Q: What does TM give for Ru8PtRh3 intermetallic [P-1, No. 2] (middle pair)?
A: The D(E) averaged from about 0.4 eV below to about 0.4 eV above EF is 1.021 states/eV per atom.

Q: What does HSE06 give for a neutral Vac_O center (site 1 of 5) in NiBa2Te4O10Cl2 [P-1, No. 2] (38-atom cell)?
A: The calculated maximum gap around the Fermi energy is 3.098 eV, the calculated E_LUMO − E_HOMO is 3.098 eV, the total spin moment per cell is 4 μB and the maximum spin magnetic moment on a single atom is 1.724 μB.

Q: What does HSE12s give for InCu2Se2S (010) [Cc, No. 9] (5.9 Å film)?
A: The work function is 6.2 eV.

Q: What does r²SCAN+rVV10 give for a Ni_Cr center in CrSbSe3 (chromium antimony triselenide) [Pnma, No. 62] (1 in 8) (remark: doubtful: it includes the strain energy of another functional's geometry)?
A: The substitutional energy is 1.7 eV.

Task: estimate the N12 result for a neutral Vac_Sc center in YScCu intermetallic [I4mm, No. 107] (27-atom cell, from the pure elements) (remark: doubtful: it includes the strain energy of another functional's geometry).
Answer: defect formation energy 1.7 eV

Q: What does r²SCAN+rVV10+SOC give for a Sn_In center (site 2 of 2) in La9In3N2 (lanthanum indium nitride) [P-3m1, No. 164] (1 in 6)?
A: The D(E) averaged from about 0.4 eV below to about 0.4 eV above EF is 0.832 states/eV per atom.

Task: estimate the HSE06 result for TaZn intermetallic [P4/nmm, No. 129].
Answer: D(E) averaged from about 0.4 eV below to about 0.4 eV above EF 0.621 states/eV per atom

Q: What does HSE06 give for the (101) surface of Fe3B2 (iron boride) [P4/mbm, No. 127] (5.0 Å film)?
A: The D(E) averaged from about 0.2 eV below to about 0.2 eV above EF is 0.259 states/eV per atom, the DOS spin polarization near EF is 15.39 % and the maximum spin magnetic moment on a single atom is 3.091 μB.

Q: What does PBE0 give for a neutral Vac_Si center in Ba2SiSe4 [Ama2, No. 40] (28-atom cell)?
A: The calculated maximum gap around the Fermi energy is 2.942 eV and the calculated E_LUMO − E_HOMO is 2.942 eV.

Task: estimate the revTPSS result for a C_Ge center in Si4Sn3Ge [P-43m, No. 215] (1 in 4).
Answer: D(E) averaged from about 0.4 eV below to about 0.4 eV above EF 0.077 states/eV per atom

Task: estimate the r2SCAN result for a Te_Se center (site 1 of 5) in Cd4Mg2SSe5 [Pm, No. 6] (1 in 10).
Answer: unit-cell parameter a 7.417 Å, b-axis lattice constant 4.297 Å, lattice parameter c 10.50 Å, mean distance between the dopant and its 4 nearest neighbours 2.769 Å and per-atom volume change ΔV/V0 1.900 %

Task: estimate the PBEsol result for cubic aluminium arsenide (110) (16.1 Å film).
Answer: electron affinity (EA) 4.5 eV
When AlAs (zincblende, F-43m) is measured, the electron affinity is 3.5 eV (298 K).